Calculated properties

formula  symmetry  functional  energy of mixing from HfZr2CN2 and HfTi2CN2 in the I4mm structure [meV/atom]
orthorhombic TiZrHfCN2  Amm2, no. 38  GGA-PBE  32.43